Calculations on the (11-20) facet of Pb₂SeSnTe₂ in P3m1, no. 156 (6.7 Å film) with HSE06 hybrid DFT yield an E_vac − E_CBM of 3.85 eV.

With sX-LDA, we obtain for MgSSe₅Zn₅ in Pm, no. 6 a calculated largest eigenvalue gap in the neighborhood of the Fermi level of 2.353 eV and a calculated gap between the highest occupied and lowest unoccupied levels of 2.353 eV.

Calculations on a (110) film of MgY2Au (about 8 Å thick, with Cu for the outermost Au) with r2SCAN meta-GGA yield a workfunction of 3.57 eV.

With GGA-PBEsol, we obtain for Al₅As₄N in Cm, no. 8 an E_form of -0.49 eV/atom.